DFT results

Task: estimate the r²SCAN+rVV10 result for CuSb2F8 [C2/m].
Answer: E$_f$ -2.3 eV per atom

Task: estimate the DFT-r2SCAN result for Cs$_3$FeS$_3$ [No. 64].
Answer: paramagnetic Curie–Weiss temperature -627 K